PdRhNiZr [Pmmm, No. 47] was studied in DFT-r2SCAN, where its mean imaginary dielectric constant ε₂ due to interband transitions at wavelengths of 800 to 2500 nm equals 18.

PuCs₄F₇ [C2/m, No. 12] was studied in DFT-r2SCAN, where its E_hull equals 73 meV/atom, its cohesive energy per atom equals 4.27 eV/atom, its mass density equals 4.70 g/cm³ and its E_form (SOC) equals -3.244 eV/atom.

In₆Au₄Sr [I4̄2m, No. 121] was studied in DFT-r2SCAN, where its ⟨q_Bader⟩(Sr) equals 1.43 e, its ⟨q_Bader⟩(Au) equals -1.05 e and its ⟨q_Bader⟩(In) equals 0.46 e.

Within r2SCAN+rVV10, ulexite (NaCaB₅O₆(OH)₆·5H₂O) is found to have a conduction-band effective mass of 0.62 m_0.

Within r2SCAN+rVV10, Bi₂AuBa₆I₃ [C2/m, No. 12] is found to have a bismuth electric field gradient (V_zz) of 9.56 ×10²¹ V/m², an EFG asymmetry (Bi) of 0.03, a Bi NQCC (absolute value) of 97.5 MHz and a highest NQR transition frequency for Bi of 16.2 MHz.

The 193Ir Mössbauer resonance in Ir₂Hf₃Si₃ [Cmcm, No. 63] was studied in DFT-r2SCAN, where its Ir isomer shift relative to Ir metal equals 0.23 mm/s.

Within DFT-r2SCAN, SnAcSbO₆ [P3̄1c, No. 163] is found to have a V/N of 15 Å³/atom.

Ga₂NbZr₂ [P4/mbm, No. 127] was studied in DFT-r2SCAN, where its V/N equals 19 Å³/atom.